Simulation summary

mBJ predicts that HfSiO4 (Cmmm) ((010) biaxial strain, ε∥ = +2.4%, ε⊥ = 0) has a direction-averaged hole mass mh (harmonic mean) of 1.931 m₀.
r²SCAN+D3(BJ) gives Ga7AlTe2Se6 (P3m1) (-2% uniaxial strain along [1-100]) a direction-averaged hole mass mh (harmonic mean) of 0.288 m₀, an E_strain of 2.996 meV atom⁻¹ and a σ (uniaxial, tension positive) of -1.849 GPa.
r2SCAN gives sodium cadmium iodide (NaCdI3) (R-3) (biaxially strained by +2% in the (0001) plane) a direction-averaged hole mass mh (harmonic mean) of 1.554 m₀.
PBEsol gives wurtzite-kesterite Cu2ZnSiS4 (-0.5% uniaxial deformation along [100]) a direction-averaged hole mass mh (harmonic mean) of 0.665 m₀, an E_strain of 0.229 meV atom⁻¹ and a σ (uniaxial, tension positive) of -0.750 GPa.
r²SCAN-L predicts that B7NP6 (I-4m2) (biaxially strained by +1.5% in the (001) plane) has a direction-averaged hole mass mh (harmonic mean) of 0.328 m₀.
LDA gives SrZnSi2O6 (R-3) (remark: doubtful) a direction-averaged hole mass mh (harmonic mean) of 1.938 m₀.
GLLB-SC predicts that SrTa2O6 (C2/m) (remark: doubtful) has a direction-averaged hole mass mh (harmonic mean) of 1.566 m₀.
r2SCAN gives TiO2(H) (remark: doubtful) a direction-averaged hole mass mh (harmonic mean) of 2.022 m₀. Measurements on TiO2 (anatase, I41/amd) find a hole mass of 0.8 m_e.